{"compound": "monoclinic HfO₂", "space_group": "P2₁/c", "system": "point defect Sn_Hf, charge -1, spin 1/2, about C1 symmetry, nucleus: O with 3 Hf at 2.11 to 2.18 Å, 2.51 Å from the atom with the most spin", "method": "HSE06", "remark": "this charge is never the stable one", "¹⁷O principal hyperfine coupling constant (smallest in magnitude) [MHz]": -30.1, "intermediate-magnitude principal value of the ¹⁷O hyperfine tensor [MHz]": -30.2, "principal component of A(¹⁷O) with the largest absolute value [MHz]": -49.2, "core-polarisation term of the isotropic ¹⁷O HFCC [MHz]": 4.58}
{"compound": "RuO₄ on O-precovered W(110) (half monolayer, threefold hollows, 2×1 periodicity)", "system": "coverage 0.88 per nm², intact", "method": "r²SCAN+rVV10", "remark": "at best metastable, as a reacted form is lower in r2SCAN+rVV10", "shortest O_ads–W_surf bond distance [Å]": 1.89, "largest change in Ru-O bond length on adsorption [Å]": 0.286}
{"compound": "InGaZnO₄", "space_group": "P2/m", "system": "(Fᵢ + N_O) complex, with its cations ordered, in its lowest form at each charge", "method": "r2SCAN", "remark": "the pair may not be bound; not checked against measurements", "charge-state -1 relaxation volume, Fermi level pinned to the valence band edge [Å3]": 7.6, "trace of the relaxation volume tensor for q = -1, E_F at the CBM [Å3]": 4.5}
{"compound": "alpha-quartz SiO2", "space_group": "P3221", "system": "As on Si's site next to P on Si's site, charge +1, spin 1/2, about C1 symmetry, nucleus: Si with 4 O at 1.60 to 1.64 Å, 3.19 Å from the atom with the most spin", "method": "DD-PBE0 on HSE06 geometries", "remark": "this charge is never the stable one; the isotropic part lacks core polarization", "²⁹Si isotropic hf coupling (A_xx + A_yy + A_zz)/3 [MHz]": -22.8, "axial component b of the ²⁹Si hyperfine tensor (A∥ = a + 2b) [MHz]": -1.82}
{"compound": "bilayer of MoSSe (S-Mo-Se from the bottom) on MoSSe (Se-Mo-S from the bottom) midway between AbA BcB and AbA CaC stacking", "system": "sites lettered from the bottom, anions in capitals, in an applied vertical field D/ε0, positive upward, atoms held fixed", "method": "LDA", "remark": "not checked against measurements", "relative energy with respect to AbA BcB stacking at a field of -2 V/nm [meV per unit cell]": 22.22, "relative energy with respect to AbA BcB stacking at a field of -1 V/nm [meV per unit cell]": 21.76, "relative energy with respect to AbA BcB stacking at a field of -0.4 V/nm [meV per unit cell]": 21.48, "relative energy with respect to AbA BcB stacking at a field of 0 V/nm [meV per unit cell]": 21.28, "relative energy with respect to AbA BcB stacking at a field of 0.4 V/nm [meV per unit cell]": 21.09, "relative energy with respect to AbA BcB stacking at a field of 1 V/nm [meV per unit cell]": 20.78}
{"compound": "gas-phase dissociative ionization e⁻ + ZrCl2(OEt) → ZrCl2 + OEt⁺ (rearranged) + 2 e⁻", "method": "PBE0-D3(BJ)//ωB97X-D3(BJ)", "remark": "not checked against measurements", "thermochemical onset at 0 K [eV]": 11.48}
{"compound": "the gas-phase dissociative ionization e⁻ + Rh(CO) → Rh + CO⁺ + 2 e⁻", "method": "PBE0-D3(BJ)//ωB97X-D3(BJ)", "remark": "not checked against measurements; a ground state's spin is unsure; an atom's spin-orbit lowering may be too small", "thermochemical onset at 0 K [eV]": 16.17}
{"compound": "MgO", "space_group": "Fm-3m", "system": "La on Mg's site, charge +1, no free-carrier scattering, 1e20 defects/cm³", "method": "PBEsol (partly with r²SCAN force constants) + T-matrix and Boltzmann transport", "remark": "the same calculation in r2SCAN missed its lab check on dopants that give free carriers; the defect's scattering is probably a little low", "average defect scattering rate of 2 THz phonons from the force-constant difference alone [ns⁻¹]": 0.38, "average defect scattering rate of 3 THz phonons from the force-constant difference alone [ns⁻¹]": 2.5, "average defect scattering rate of 4 THz phonons from the force-constant difference alone [ns⁻¹]": 11, "average defect scattering rate of 6 THz phonons from the force-constant difference alone [ns⁻¹]": 140, "average defect scattering rate of 8 THz phonons from the force-constant difference alone [ns⁻¹]": 160, "average defect scattering rate of 12 THz phonons from the force-constant difference alone [ns⁻¹]": 250}
{"compound": "surface step AlH₃(N(CH₃)₃)* → AlH₂(N(CH₃)₃)* + H* on the Ir(111) surface", "method": "rev-vdW-DF2", "remark": "this method missed its lab check; it probably has a faster way to split", "reaction barrier measured from the adsorbed reactant [eV]": 0.11, "apparent activation energy relative to the gas-phase reactant [eV]": -4.38}
{"compound": "gas-phase ligand-exchange reaction WCl₆ + Al(CH₃)₃ → W(CH₃)Cl₅ + Al(CH₃)₂Cl", "method": "transition-state theory with Eckart tunneling on PW6B95-D3(BJ)//ωB97X-D3(BJ)", "remark": "not checked against measurements", "log10 k at 100 °C (high-pressure limit, k in cm³ molecule⁻¹ s⁻¹)": -22.4, "log10 k at 200 °C (high-pressure limit, k in cm³ molecule⁻¹ s⁻¹)": -20.8, "log10 k at 300 °C (high-pressure limit, k in cm³ molecule⁻¹ s⁻¹)": -19.7, "log10 k at 400 °C (high-pressure limit, k in cm³ molecule⁻¹ s⁻¹)": -18.9}
{"compound": "Ne–I pair (neutral atoms, isolated)", "system": "lowest electronic state found, relative to the separate atoms", "method": "scalar-relativistic PBE0", "remark": "not checked against measurements", "E_int at R = 0.5 Å [eV]": 1029.7, "E_int at R = 0.6 Å [eV]": 594.5, "E_int at R = 0.7 Å [eV]": 368.1, "E_int at R = 0.8 Å [eV]": 233.5, "E_int at R = 0.9 Å [eV]": 145.8, "E_int at R = 1 Å [eV]": 90.95}
{"compound": "a-Si₃N₄ with 4.3 NH₂/nm² and 4.3 NH/nm²", "system": "reaction N-H* + B2H6 → N-B2H5* + H2, 1.16 nm² cell, gas at 10 Pa", "method": "transition-state theory on r²SCAN+rVV10", "remark": "this method missed its lab check on sticking probabilities; a higher saddle may lie on the way; its edge-sharing tetrahedra may be unusually reactive; one patch of a glass that a learned potential made; other bonds change too; the saddle may be that of another motion; the slab has a lower form; with estimated vibrations", "log10(net TOF / s⁻¹) at 150 °C, without competing reactions": -17.4, "log10(net TOF / s⁻¹) at 250 °C, without competing reactions": -13.8, "log10(net TOF / s⁻¹) at 350 °C, without competing reactions": -11.4, "log10(net TOF / s⁻¹) at 450 °C, without competing reactions": -9.6}
{"compound": "cubic InAs", "space_group": "F4̄3m", "system": "point defect Ga_In, neutral", "method": "PBEsol (partly with r²SCAN force constants) + T-matrix", "remark": "not checked against measurements; the host's gap nearly or wholly closes in this functional", "resonance frequency for phonon scattering [THz]": 2.2}
{"compound": "gas-phase electron-impact dissociative ionization SnH₂(SiH₃) + e⁻ → H⁺ + SnH(SiH₃) + 2e⁻", "method": "PBE0-D3(BJ)//ωB97X-D3(BJ)", "remark": "not checked against measurements", "thermochemical onset at 0 K [eV]": 15.76}
{"compound": "O at the Σ13 (510)[001] symmetric tilt grain boundary in bcc Mo", "system": "one solute atom per 0.76 nm²", "method": "r2SCAN", "remark": "only its sign was checked against measurements", "Rice-Wang change in work of separation per solute atom, solute at its most stable site on either fracture surface (negative if embrittling) [eV]": -1.61, "change in ideal work of separation per area, solute in its most stable free-surface site on either side [J/m2]": -0.34}
{"compound": "gaseous Ru(C4H6)(CO)2⁺", "system": "doublet, cation of: (butadiene)dicarbonylruthenium", "method": "ωB97X-D3(BJ)", "length of the shortest bond between central Ru and ligand C [Å]": 1.939, "longest center-to-ligand Ru–C distance [Å]": 2.370, "C–Ru–C angle [deg]": 91, "C-Ru-C4H6 angle [degrees]": 135}